{"compound": "Ta impurity at the hcp Ru (11-22)[1-100] symmetric tilt GB", "system": "substituting for Ru, 1.06 solute atoms per nm²", "method": "PBEsol + Landauer transport", "remark": "the same calculation in r2SCAN missed its lab check on pure metals' clean boundaries; may not be converged", "increase in resistance-area product over the clean boundary [fΩ m²]": 0.059, "RA product [fΩ m²]": 0.453, "average reflection probability R [%]": 43.1, "G/A (Landauer) [×10¹⁵ S/m²]": 0.9518}
{"compound": "Mn solute at the Cu Σ5(210)[001] STGB (fcc)", "system": "substituting for Cu, 7.0 solute atoms per nm²", "method": "PBEsol + Landauer transport", "remark": "the same calculation in r2SCAN missed its lab check on pure metals' clean boundaries; what a magnetic solute adds depends strongly on the functional; may not be converged", "increase in resistance-area product over the clean boundary [fΩ m²]": 0.21, "RA product [fΩ m²]": 0.349, "average reflection probability R [%]": 28.8, "G/A (Landauer) [×10¹⁵ S/m²]": 0.8253}